manganese (Mn) in Fm-3m, at 10 GPa by CHGNet 0.3.0 (machine-learned potential) -> enthalpy difference with respect to the P63/mmc structure 2.13 meV per atom